{"compound": "orthorhombic HfV6In6", "space_group": "Cmmm, no. 65", "method": "DFT-PBE", "a-axis lattice constant [Å]": 5.419, "b lattice parameter [Å]": 9.317, "unit-cell edge length c [Å]": 9.600}
{"compound": "VTi2ZrN4", "space_group": "P2/m", "method": "DFT-PBEsol", "a-axis lattice constant [Å]": 5.210, "b lattice parameter [Å]": 3.029, "unit-cell edge length c [Å]": 5.264, "density ρ [g/cm^3]": 6.234, "average distance from each atom to its closest neighbor [Å]": 2.110, "interaxial angle β in the conventional cell [°]": 109.6}
{"compound": "Ga3AlP4", "space_group": "Cm", "system": "+3% biaxial strain in the (001) plane", "method": "DFT-PBE", "a-axis lattice constant [Å]": 14.89, "b lattice parameter [Å]": 4.003, "unit-cell edge length c [Å]": 6.685, "density ρ [g/cm^3]": 3.439, "average distance from each atom to its closest neighbor [Å]": 2.399, "smallest first-neighbour distance of phosphorus [Å]": 2.378}
{"compound": "tetragonal Y3O4Cl", "space_group": "P4/mmm, no. 123", "method": "DFT-PBEsol", "a-axis lattice constant [Å]": 3.857, "unit-cell edge length c [Å]": 8.785, "density ρ [g/cm^3]": 4.652, "average distance from each atom to its closest neighbor [Å]": 2.329}
{"compound": "tetragonal KFeF3", "space_group": "P4/mmm, no. 123", "system": "under 1.5 GPa", "method": "DFT (r2SCAN)", "a-axis lattice constant [Å]": 4.051, "unit-cell edge length c [Å]": 4.096, "density ρ [g/cm^3]": 3.753, "average distance from each atom to its closest neighbor [Å]": 2.198, "mean distance d_avg of the 6 nearest atoms from the Fe site [Å]": 2.033}
{"compound": "wurtzite GaN", "space_group": "P63mc", "measured": "a = 3.19, c = 5.18 Å (2H), density 6.15 g/cm³ (298 K)", "method": "DFT (LDA)", "a-axis lattice constant [Å]": 3.156, "unit-cell edge length c [Å]": 5.144, "density ρ [g/cm^3]": 6.268, "average distance from each atom to its closest neighbor [Å]": 1.930}
{"compound": "hexagonal CaCdZn10", "space_group": "P6/mmm, no. 191", "method": "DFT-PBE", "a-axis lattice constant [Å]": 5.346, "unit-cell edge length c [Å]": 8.593, "density ρ [g/cm^3]": 6.295, "average distance from each atom to its closest neighbor [Å]": 2.716}
{"compound": "rhombohedral InAlSn2O6", "space_group": "R3, no. 146", "system": "biaxially strained by -1% in the (0001) plane", "method": "DFT-PBEsol", "a-axis lattice constant [Å]": 5.387, "unit-cell edge length c [Å]": 14.58, "density ρ [g/cm^3]": 6.463, "average distance from each atom to its closest neighbor [Å]": 1.998, "smallest first-neighbour distance of tin [Å]": 2.058, "distance from Sn to its farthest first-shell neighbor [Å]": 2.228}